Computed values

At the DFT-r2SCAN level, In3Al2P5 (I-4m2) (+2% biaxial strain in the (001) plane) shows a minimum optical phonon frequency ω_min at the Γ point (imaginary modes negative) of 60.49 cm^-1, an average electronic part of the relative permittivity of 8.720 and a mean long-wavelength refractive index of 2.953.

At the PET-MAD-S 1.6 (machine-learned potential) level, RbLi2Sb (R-3m) shows a K0 of 17 GPa.

According to DFT-r2SCAN, Ga2Al3N5 (R3m) (at 2 GPa) (remark: without LO-TO splitting) has a highest Γ-point phonon frequency of 862 cm^-1.

At the MACE-MPA-0 (machine-learned potential) level, MgHfPt4Zn2 (P4/mmm) shows an elastic stiffness coefficient c11 of 266.9 GPa, an elastic stiffness coefficient c12 of 81.74 GPa, an elastic stiffness coefficient c13 of 132.3 GPa, an elastic stiffness coefficient c33 of 290.3 GPa and an elastic stiffness coefficient c44 of 66.69 GPa.

According to revM11, alpha-tungsten(VI) chloride (at 2 GPa) has a calculated smallest direct gap of 7.426 eV.

At the TASK level, TiGe (Immm) shows a DOS within ~0.2 eV of EF of 0.702 states/eV per atom.

At the PET-OMat-S (machine-learned potential) level, L10 MnPd (P4/mmm) (+1% biaxial strain in the (001) plane, other dimensions held) (remark: doubtful: it relaxed to a cell whose proportions differ from the given one's by over 8%) shows a highest Γ-point phonon frequency of the simulation cell of 200.1 cm^-1, a strain energy of 2.185 meV per atom and a mean in-plane normal stress in the tension-positive convention of 2.271 GPa.

According to DFT-PBEsol, Pt2Cu5Ni (I4/mmm) (-1% biaxial strain in the (100) plane) (remark: without LO-TO splitting) has a highest Γ-point phonon frequency of 272 cm^-1.